First-principles data

rupture of the Si–Cl bond in SiCl₂(OH)-Cl on reaction with F⁻ in aqueous medium, associative attack at 1 molar etchant, with 3 more water molecules included explicitly / DLPNO-CCSD(T)/CBS//B3LYP-D4 plus ωB97M-V/SMD solvation (remark: this method missed its lab check; the change with temperature is unreliable) / log10 of the pseudo-first-order Eyring rate constant per bond in s⁻¹ at 80 °C and 1 mol/L etchant 5.4
sinoite (Si₂ON₂), Ca at the Si position / DD-RSH-CAM (remark: this charge state isn't settled) / nearest-neighbor Ca-O distance (charge state +4) 2.25 Å / Ca off-site displacement, q = +4 2.92 Å / nearest-neighbor Ca-O distance (charge state +2) 2.08 Å / Ca off-site displacement, q = +2 3.03 Å / nearest-neighbor Ca-O distance (charge state 0) 2.06 Å / Ca off-site displacement, q = 0 1.99 Å
alpha-Al2O3 [R-3c], B on O's site / DD-RSH-CAM / nearest-neighbor B-O distance (charge state +5) 1.44 Å / B off-site displacement, q = +5 2.37 Å / nearest-neighbor B-O distance (charge state +3) 1.39 Å / B off-site displacement, q = +3 1.41 Å / nearest-neighbor B-O distance (charge state +2) 1.49 Å / B off-site displacement, q = +2 1.23 Å
Li [Fm-3m], r2SCAN structure / HSE06 + Boltzmann transport with a constant relaxation time (remark: the same calculation in r2SCAN missed its lab check on Hall coefficients for a constant mean free path) / ordinary RH at 295 K (low-field limit, negative if electron-like) -1.24 ×10⁻¹⁰ m³/C